{"compound": "Pt₃Sn₂Sb₄", "space_group": "No. 6", "system": "(0 0 1) surface plane", "method": "PBEsol", "specific surface energy [J m⁻²]": 0.9}